Calculated properties

Mg2Zn [Fm-3m] | r²SCAN | phonon-limited resistivity at 300 K 5.6 μΩ cm